First-principles data

formula & symmetry & theory & absorption cross section per unit volume of a small sphere in water from 400 to 700 nm [μm²/μm³] & absorption cross section per unit volume of a small sphere in water from 700 to 1350 nm [μm²/μm³] \\
\hline
CaEuTe₂ & R-3m & r2SCAN+rVV10 & 2.7 & 2.3 \\
Sc2RuZn & P4/mmm & DFT (r2SCAN) & 16 & 7.7 \\
Ti₁₀PtSb₅ & I422 & DFT (r2SCAN) & 16 & 5.7 \\
Sr2AgGa2 & Amm2 & DFT (r2SCAN) & 27 & 7.1 \\
LaPt₄Si & Cmcm & DFT (r2SCAN) & 14 & 4.6 \\
Hf₅TiN₅ & C2/m & DFT (r2SCAN) & 23 & 5.3 \\
Sr2Ca3Mg4 & P-3m1 & DFT (r2SCAN) & 44 & 6.2 \\
BaRh₂Bi₂ & Fddd & r2SCAN+rVV10 & 20 & 6.7 \\